Calculated properties

the gas-phase reaction MoO2I2 → MoOI2 + O
functional: a collision-limit estimate on ωB97M-V//PBE0-D3(BJ)
remark: not checked against measurements; unsure, as CCSD(T) disagrees
log10 of the upper-bound first-order rate constant (s⁻¹) in the high-pressure limit at 200 °C: -42.9
log10 of the upper-bound first-order rate constant (s⁻¹) in the high-pressure limit at 300 °C: -32.3
log10 of the upper-bound first-order rate constant (s⁻¹) in the high-pressure limit at 400 °C: -24.8